Fr2WI6 in Fm-3m by r2SCAN+U+rVV10 -> net moment 0.00 μB/atom
Rb₃CaCe₃Se₈ in R3̄m, no. 166 by r2SCAN+rVV10 -> net moment 0.07 μB/atom
Cs₂TlGdF₆ in Fm3̄m, no. 225 by r²SCAN -> net moment 0.70 μB/atom
FrAuUSe₃ in Cmcm, no. 63 by r2SCAN+rVV10 -> net moment 0.33 μB/atom
YZr₃Al₈ in R3m, no. 160 by r²SCAN -> net moment 0.04 μB/atom
Sc₂NiGe₂ in C2/m, no. 12 by r²SCAN -> net moment 0.12 μB/atom
CrRh₃ in P6₃/mmc, no. 194 by r²SCAN -> net moment 0.00 μB/atom
Cs₂NaPuCl₆ in I4/m, no. 87 by r2SCAN+U -> net moment 0.50 μB/atom
Mn3OF5 in Cm by r2SCAN+U -> net moment 1.00 μB/atom
Ce₂SbO₂ in I4/mmm, no. 139 by r²SCAN -> net moment 0.31 μB/atom
Hf5TiRu4 in P4/mmm by r²SCAN -> net moment 0.00 μB/atom
V3FeN in Cmcm by r²SCAN -> net moment 0.00 μB/atom
Mn₃Sn₂ in R3̄m, no. 166 by r²SCAN -> net moment 0.00 μB/atom
BaFeCr2O8 in C2/m by r2SCAN+U -> net moment 0.33 μB/atom
MnRh2IrS8 in P2/m by r²SCAN -> net moment 0.00 μB/atom
Ba₂Mn₂Bi₂O in P6₃/mmc, no. 194 by r2SCAN+rVV10 -> net moment 0.00 μB/atom
RuTaO₄ in I4₁md, no. 109 by r²SCAN -> net moment 0.17 μB/atom
NaPu₂Te₃ in Immm, no. 71 by r2SCAN+rVV10 -> net moment 1.83 μB/atom
NbNiRhZn in F-43m by r²SCAN -> net moment 0.00 μB/atom
Ti₂CrIr₂AgAl₂ in P4̄m2, no. 115 by r²SCAN -> net moment 0.19 μB/atom
RhPt₇Cu₄ in P3̄m1, no. 164 by r²SCAN -> net moment 0.09 μB/atom
Sc₅Mg₂Co₂ in Cmce, no. 64 by r²SCAN -> net moment 0.00 μB/atom
Mn₃VBr₈ in R3̄m, no. 166 by r2SCAN+U+rVV10 -> net moment 0.00 μB/atom
CeFe4Al8 in I4/mmm by r²SCAN -> net moment 0.02 μB/atom